First-principles data

Within r²SCAN, NiBe₄Zn (F4̄3m, No. 216) is found to have a bulk modulus of 148 GPa. Li₃Cu₂O₄ (C2/m, No. 12) was studied in r²SCAN, where its bulk modulus equals 73 GPa. Cs2CoF6 (Fm-3m) was studied in r²SCAN, where its bulk modulus equals 19 GPa. Cu6CrO8 (P-1) was studied in r²SCAN, where its bulk modulus equals 125 GPa. Within r²SCAN, HfWN2 (P4/mmm) (no spin) is found to have a bulk modulus of 323 GPa. Ag₂Ga₂Se₃S (C2, No. 5) was studied in r²SCAN, where its bulk modulus equals 52 GPa. Within r²SCAN, Co₂MnAl (Fm3̄m, No. 225) is found to have a bulk modulus of 197 GPa. Ag2GeSeS2 (Cmc21) was studied in r²SCAN+rVV10, where its bulk modulus equals 55 GPa.